Computed values

We ran TASK on the (001) surface of PbPo (space group Fm-3m) (13.1 Å film) and found that its ionization potential (IP) is 4.52 eV. When the neutral N vacancy (V_N) (next to 3 Hf and 3 Mo) in hexagonal HfMoN2 (space group P-6m2, no. 187) (supercell size: 32 atoms, reference: pure elements) is calculated with PET-OMat-S (machine-learned potential), the formation energy is 1.59 eV. We ran DFT-HSE06 on a (010)-oriented triclinic KCN6O2 surface (space group P-1, no. 2) (12.1 Å thin film) and found that its E_vac − E_CBM is 2.86 eV. When Zr2TiS3Se3 (space group Cm) is calculated with rVV10 (remark: without LO-TO splitting), the maximum zone-center phonon frequency (no LO-TO splitting) is 319 cm⁻¹. When trigonal BaLaPd2Sb2 (space group P-3m1, no. 164) is calculated with WC, the average DOS within approximately ±0.2 eV of the Fermi level is 0.389 states/eV per atom. When monoclinic Ag2Ga (space group P2/m, no. 10) is calculated with MS0, the average DOS within approximately ±0.4 eV of the Fermi level is 0.290 states/eV per atom. We ran DFT-r2SCAN on a (10-11)-oriented trigonal Hf2CN4 surface (space group P-3m1, no. 164) (14.2 Å thin film) and found that its ionization potential (IP) is 5.75 eV. When cubic NbWMo2 (space group F-43m, no. 216) is calculated with DFT (LDA), the average DOS within approximately ±0.2 eV of the Fermi level is 0.443 states/eV per atom and the average Fermi velocity is 7.287 10⁵ m/s. When Pd3Se4 (space group C2/m) is calculated with DFT-PBEsol, the average DOS within approximately ±0.4 eV of the Fermi level is 0.487 states/eV per atom, the G_VRH is 26.04 GPa, the VRH Young's modulus is 71.52 GPa, the polycrystalline Poisson's ratio ν (Hill average) is 0.374, the isotropic aggregate VP is 4.024 km s⁻¹ and the shear sound speed (polycrystalline) is 1.808 km s⁻¹. We ran DFT-HSE06 on the (001) surface of ScFe4P2 (space group P42/mnm) (7.0 Å film) and found that its average DOS within approximately ±0.2 eV of the Fermi level is 0.166 states/eV per atom, its spin polarisation in the vicinity of the Fermi level is -47.38 % and its maximum atom-resolved spin moment is 2.987 μB. We ran DFT-r2SCAN on Hf substituting for Nb in ScNbO4 (space group Pnc2) (1 in 4) and found that its a is 5.141 angstrom, its lattice parameter b is 4.848 angstrom, its c lattice constant is 5.699 angstrom, its average distance from the dopant site to its 4 nearest neighbors is 2.030 angstrom and its relative change in mean atomic volume is 1.344 %. When the (10-11) surface of Au4InGa2 (space group R-3m) (10.9 Å film) is calculated with r²SCAN+SOC, the work function is 4.55 eV. When Al on the Ga site (Al_Ga) in monoclinic AgCd2GaSe4 (space group Pm, no. 6) (on 1 of 4 sublattice sites) is calculated with DFT-r2SCAN, the a is 6.985 angstrom, the lattice parameter b is 4.176 angstrom, the c lattice constant is 7.464 angstrom, the average distance from the dopant site to its 4 nearest neighbors is 2.452 angstrom and the relative change in mean atomic volume is -0.071 %. We ran HISS on the (010) surface of Ni2GaS3 (space group Cc) (5.4 Å film) (remark: doubtful: it includes the strain energy of another functional's geometry) and found that its surface energy per unit area is 0.65 J/m2. When orthorhombic GaAl2As3 (space group Cmc21, no. 36) is calculated with DFT-r2SCAN, the a is 12.01 angstrom, the lattice parameter b is 6.930 angstrom and the c lattice constant is 6.590 angstrom. When Cd on the Au site (Cd_Au) in monoclinic Sr3Pt7Au2 (space group C2/m, no. 12) (on 1 of 6 sublattice sites) is calculated with r²SCAN+SOC (remark: doubtful: it includes the strain energy of another functional's geometry), the ΔE_sub is -0.16 eV. We ran PBEsol+D3(BJ) on a (001)-oriented monazite-type SrSeO4 surface (3.5 Å thin film) and found that its ionization potential (IP) is 7.09 eV. We ran DFT-r2SCAN on Li on the Co site (Li_Co) in full-Heusler Co2FeAl (x_Li = 12.5%) and found that its average DOS within approximately ±0.4 eV of the Fermi level is 0.347 states/eV per atom, its spin polarisation in the vicinity of the Fermi level is 1.55 %, its total magnetic moment per cell is 19.34 μB and its maximum atom-resolved spin moment is 2.929 μB. We ran DFT-PBEsol on Cr on the vanadium site (Cr_V) in a sheet of VPdTe4 (on 1 of 6 sublattice sites) and found that its average DOS within approximately ±0.4 eV of the Fermi level is 0.608 states/eV per atom, its spin polarisation in the vicinity of the Fermi level is 16.09 %, its total magnetic moment per cell is 4.916 μB and its maximum atom-resolved spin moment is 2.141 μB. We ran DFT-PBEsol on a (101)-oriented tetragonal MoCo3Al2 surface (space group P4/mmm, no. 123) (13.1 Å thin film) and found that its average DOS within approximately ±0.2 eV of the Fermi level is 0.679 states/eV per atom. We ran DFT-HSE06 on a (100)-oriented orthorhombic BaMgSnAs2 surface (space group Cmc21, no. 36) (4.5 Å thin film) and found that its calculated band gap is 1.89 eV. We ran r²SCAN+rVV10+SOC on hexagonal Sc6RuP2 (space group P-62m, no. 189) and found that its V/N is 19.1 Å^3/atom. We ran DFT-r2SCAN on the (10-10) surface of Ru5Rh (space group R32) (4.0 Å film) and found that its average DOS within approximately ±0.2 eV of the Fermi level is 1.469 states/eV per atom. We ran DFT-r2SCAN on a (001)-oriented orthorhombic CaMgGe surface (space group Pnma, no. 62) (8.3 Å thin film) and found that its E_vac − E_CBM is 2.40 eV. When As on the O site (As_O) (4-fold site) in orthorhombic Ca2SnO4 (space group Pbam, no. 55) (on 1 of 16 sublattice sites) is calculated with DFT-HSE06, the calculated largest gap near EF is 1.197 eV, the calculated energy of the lowest unoccupied state relative to the highest occupied state is 1.197 eV, the total magnetic moment per cell is 1 μB and the maximum atom-resolved spin moment is 0.492 μB. In experiments on undoped Ca2SnO4 (Pbam), the band gap is 5.05 eV. We ran DFT-r2SCAN on a (10-10)-oriented trigonal Rh2In2Sn surface (space group P-3m1, no. 164) (11.5 Å thin film) and found that its average DOS within approximately ±0.2 eV of the Fermi level is 0.540 states/eV per atom. When Sn on the Au site (Sn_Au) in monoclinic AuPO4 (space group C2/c, no. 15) (on 1 of 6 sublattice sites) is calculated with r²SCAN+rVV10, the total magnetic moment per cell is 1 μB and the maximum atom-resolved spin moment is 0.496 μB. We ran DFT (LDA) on Al on the Si site (Al_Si) (site 5 of 8) in monoclinic GeSi4C2 (space group Cm, no. 8) (on 1 of 24 sublattice sites) (remark: doubtful: it includes the strain energy of another functional's geometry) and found that its ΔE_sub is 0.71 eV. When triclinic ordered Hf0.75Ti0.25Se2 (space group P1, no. 1) is calculated with SevenNet-l3i5+D3(BJ) (machine-learned potential), the G_VRH is 27.42 GPa, the VRH Young's modulus is 72.39 GPa, the highest Gamma-point phonon wavenumber of the calculated cell is 257.6 cm⁻¹, the HfSe2–TiSe2 mixing energy (Pca21 endmembers as reference) is 6.781 meV/atom, the polycrystalline Poisson's ratio ν (Hill average) is 0.320 and the isotropic aggregate VP is 3.637 km s⁻¹. When a (11-20)-oriented rhombohedral YLuO3 surface (space group R3c, no. 161) (5.7 Å thin film) is calculated with HSEsol, the ionization potential (IP) is 6.55 eV. We ran vdW-DF2 on a slab cut parallel to the (11-20) plane of SrNiSi2 (thickness ≈ 10 Å, indices referred to the ordered cell, Pd substituted for the outermost Ni) and found that its work function is 3.30 eV. We ran DFT-HSE06 on Ag on the Pt site (Ag_Pt) in orthorhombic NbPtSi (space group Pnma, no. 62) (on 1 of 8 sublattice sites) and found that its average DOS within approximately ±0.4 eV of the Fermi level is 0.393 states/eV per atom.